Computed values

Formula  Case  Method  Remark  Result
a free-standing (101) film of 6 cation layers cut from tetragonal (P42/nmc) Hf0.5Zr0.5O2  indexed on a 3.6 × 3.6 × 5.2 Å cell, Hf and Zr in alternate planes, 1×2 cell, bare, doped with 2 La for Hf and 1 O vacancy per 90 Å² cell, dopants in the second cation layer at the face with the lower vacuum level before doping  LDA on r2SCAN+rVV10 geometries  not checked against measurements  La doping energy ΔE with uptake of La2O3 (hexagonal) and release of HfO2 (monoclinic) -0.485 eV per La; doping-induced change in the vacuum-level step (face with the higher undoped vacuum level minus face with the lower) 0.77 eV
unsupported 6-cation-layer HfO2 (101) slab cleaved from the tetragonal P42/nmc phase  indexed on a 3.6 × 3.6 × 5.2 Å cell, with 2 H2O taken up on each face, doped with 2 La for Hf and 1 O vacancy per 45 Å² cell, dopants in the outermost cation layer at the face with the lower vacuum level before doping  LDA on r2SCAN+rVV10 geometries  not checked against measurements; includes the doped film's leaving its phase; includes a lasting rearrangement of the host  La doping energy ΔE with uptake of La2O3 (hexagonal) and release of HfO2 (monoclinic) -0.698 eV per La